Calculated properties

We ran r²SCAN on trigonal AgScSe2 (space group P-3m1) and found that its energy of formation is -1.28 eV per atom.
When monoclinic SrPdPtAs2 (space group P21/c) is calculated with r2SCAN+rVV10, the energy of formation is -0.82 eV per atom.
We ran r²SCAN on monoclinic HgAuTeF (space group P21/m) and found that its energy of formation is -0.64 eV per atom.
We ran r²SCAN on Y5Sb4S (space group R-3m) and found that its energy of formation is -1.54 eV per atom.
When tetragonal Ni8Si (space group I4/mmm) is calculated with r²SCAN, the energy of formation is -0.17 eV per atom.
We ran r²SCAN on Mg2RuSn (space group F-43m) and found that its energy of formation is -0.05 eV per atom.
When Mg6SiO8 (space group Fm-3m) is calculated with r²SCAN, the energy of formation is -2.98 eV per atom.
We ran r²SCAN on tetragonal Ba3LaTl4 (space group P4/mmm) and found that its energy of formation is -0.52 eV per atom.